DFT results

At the r2SCAN level, Sr₂Pd₃AuZn₄ (P4̄m2, no. 115) shows an interband part of Im ε(ω) at a photon energy of 0.5 eV of 82, an interband part of Im ε(ω) at a photon energy of 0.75 eV of 52, an interband part of Im ε(ω) at a photon energy of 1 eV of 49, an interband part of Im ε(ω) at a photon energy of 1.25 eV of 27, an interband part of Im ε(ω) at a photon energy of 1.5 eV of 24 and an interband part of Im ε(ω) at a photon energy of 2 eV of 11.